Computed values

crystal; space group; system; theory; surface energy σ [J/m²]
VSn (110); I4/mmm, No. 139; thickness t = 9.0 Å; DFT (PBEsol); 1.39
MoAl (100); P4/nmm, No. 129; thickness t = 6.4 Å; r²SCAN+SOC; 2.72